Calculated properties

Calculations on KAuI2Br2 in P21/c with r2SCAN+rVV10 yield a 3p-projected electron count per K site in the occupied bands of 6.0, a centroid of the occupied K 3p PDOS (E_VBM = 0) of -12.78 eV, a 5d-projected electron count per Au site in the occupied bands of 9.3, a centroid of the occupied Au 5d PDOS (E_VBM = 0) of -4.03 eV, a 5p-projected electron count per I site in the occupied bands of 5.3 and a centroid of the occupied I 5p PDOS (E_VBM = 0) of -1.47 eV.
Calculations on Ga2Ta4CN in P-3m1, trigonal with r2SCAN yield a 2p-projected electron count per C site in the occupied bands of 3.2, a normalized first moment of the occupied C 2p projected density of states about E_F of -5.46 eV, a 2p-projected electron count per N site in the occupied bands of 4.1 and a normalized first moment of the occupied N 2p projected density of states about E_F of -6.60 eV.
With r2SCAN, we obtain for Hf4O in R-3, rhombohedral a 5d-projected electron count per Hf site in the occupied bands of 2.9, a normalized first moment of the occupied Hf 5d projected density of states about E_F of -1.91 eV, a 2p-projected electron count per O site in the occupied bands of 4.8 and a normalized first moment of the occupied O 2p projected density of states about E_F of -7.67 eV.
Calculations on GaInCoLa2 in P4/mmm, tetragonal with r2SCAN yield a 4p-projected electron count per Ga site in the occupied bands of 2.1 and a normalized first moment of the occupied Ga 4p projected density of states about E_F of -2.08 eV.
Calculations on HfU2K2Se6 in C2/m, monoclinic with r2SCAN+rVV10 yield a 3p-projected electron count per K site in the occupied bands of 6.0, a normalized first moment of the occupied K 3p projected density of states about E_F of -15.13 eV, a 6d-projected electron count per U site in the occupied bands of 2.1, a 5f-projected electron count per U site in the occupied bands of 3.1, a normalized first moment of the occupied U 5f projected density of states about E_F of -0.63 eV and a 5d-projected electron count per Hf site in the occupied bands of 2.6.
Calculations on Ba2Mg2P3 in C2/m with r2SCAN+rVV10 yield a 5p-projected electron count per Ba site in the occupied bands of 6.0, a centroid of the occupied Ba 5p PDOS (E_VBM = 0) of -13.38 eV, a 3p-projected electron count per P site in the occupied bands of 4.8 and a centroid of the occupied P 3p PDOS (E_VBM = 0) of -2.19 eV.
With r2SCAN+rVV10, we obtain for TlKCs2Sb2 in Ibam, orthorhombic a 5p-projected electron count per Cs site in the occupied bands of 6.0, a centroid of the occupied Cs 5p PDOS (E_VBM = 0) of -9.61 eV, a 3p-projected electron count per K site in the occupied bands of 6.0, a centroid of the occupied K 3p PDOS (E_VBM = 0) of -14.68 eV, a 6s-projected electron count per Tl site in the occupied bands of 1.4 and a centroid of the occupied Tl 6s PDOS (E_VBM = 0) of -6.08 eV.
With r2SCAN, we obtain for TaGa11La6O28 in C2, monoclinic a 4p-projected electron count per Ga site in the occupied bands of 0.8, a centroid of the occupied Ga 4p PDOS (E_VBM = 0) of -2.96 eV, a 5d-projected electron count per Ta site in the occupied bands of 2.3, a centroid of the occupied Ta 5d PDOS (E_VBM = 0) of -3.73 eV, a 2p-projected electron count per O site in the occupied bands of 4.9 and a centroid of the occupied O 2p PDOS (E_VBM = 0) of -1.84 eV.
With r2SCAN, we obtain for Zn2Co2Mo in Cmmm, orthorhombic a 4d-projected electron count per Mo site in the occupied bands of 5.4, a normalized first moment of the occupied Mo 4d projected density of states about E_F of -2.89 eV, a 3d-projected electron count per Co site in the occupied bands of 7.8, a normalized first moment of the occupied Co 3d projected density of states about E_F of -2.32 eV, a 3d-projected electron count per Zn site in the occupied bands of 10 and a normalized first moment of the occupied Zn 3d projected density of states about E_F of -7.41 eV.
Calculations on In2CuNi3Zr2 in P3m1, trigonal with r2SCAN yield a 4d-projected electron count per Zr site in the occupied bands of 3.1, a normalized first moment of the occupied Zr 4d projected density of states about E_F of -2.30 eV, a 3d-projected electron count per Ni site in the occupied bands of 8.8, a normalized first moment of the occupied Ni 3d projected density of states about E_F of -1.93 eV, a 3d-projected electron count per Cu site in the occupied bands of 9.7 and a normalized first moment of the occupied Cu 3d projected density of states about E_F of -3.47 eV.
Calculations on Pt6MnHf in P4/mmm, tetragonal with r2SCAN yield a 5d-projected electron count per Hf site in the occupied bands of 2.9, a normalized first moment of the occupied Hf 5d projected density of states about E_F of -3.80 eV, a 3d-projected electron count per Mn site in the occupied bands of 5.4, a normalized first moment of the occupied Mn 3d projected density of states about E_F of -2.88 eV, a 5d-projected electron count per Pt site in the occupied bands of 9.0 and a normalized first moment of the occupied Pt 5d projected density of states about E_F of -3.50 eV.
Calculations on Sr3Cu2Al9 in Immm with r2SCAN yield a 3d-projected electron count per Cu site in the occupied bands of 9.7, a normalized first moment of the occupied Cu 3d projected density of states about E_F of -3.52 eV, a 3p-projected electron count per Al site in the occupied bands of 2.5 and a normalized first moment of the occupied Al 3p projected density of states about E_F of -2.76 eV.
Calculations on MoSn2Sr3O9 in C2/m, monoclinic with r2SCAN+U yield a 5s-projected electron count per Sn site in the occupied bands of 0.6, a centroid of the occupied Sn 5s PDOS (E_VBM = 0) of -8.22 eV, a 5p-projected electron count per Sn site in the occupied bands of 0.9, a centroid of the occupied Sn 5p PDOS (E_VBM = 0) of -5.48 eV, a 4d-projected electron count per Mo site in the occupied bands of 3.8 and a centroid of the occupied Mo 4d PDOS (E_VBM = 0) of -3.93 eV.
With r2SCAN, we obtain for AuPd6Ba2Sb in C2/m, monoclinic a 5p-projected electron count per Ba site in the occupied bands of 6.0, a normalized first moment of the occupied Ba 5p projected density of states about E_F of -13.46 eV, a 4d-projected electron count per Pd site in the occupied bands of 9.5, a normalized first moment of the occupied Pd 4d projected density of states about E_F of -2.54 eV, a 5d-projected electron count per Au site in the occupied bands of 9.7 and a normalized first moment of the occupied Au 5d projected density of states about E_F of -4.26 eV.
Calculations on C30H26N8NiO4S6 in P-1 with r2SCAN+rVV10 yield a 3d-projected electron count per Ni site in the occupied bands of 8.7, a centroid of the occupied Ni 3d PDOS (E_VBM = 0) of -1.40 eV, a 2p-projected electron count per C site in the occupied bands of 2.5, a centroid of the occupied C 2p PDOS (E_VBM = 0) of -6.39 eV, a 2p-projected electron count per O site in the occupied bands of 4.3 and a centroid of the occupied O 2p PDOS (E_VBM = 0) of -5.32 eV.
With r2SCAN, we obtain for EuAg5In in Pnma a 5d-projected electron count per Eu site in the occupied bands of 1.7, a normalized first moment of the occupied Eu 5d projected density of states about E_F of -2.84 eV, a 4f-projected electron count per Eu site in the occupied bands of 6.9, a normalized first moment of the occupied Eu 4f projected density of states about E_F of -0.38 eV, a 4d-projected electron count per Ag site in the occupied bands of 9.8 and a normalized first moment of the occupied Ag 4d projected density of states about E_F of -4.93 eV.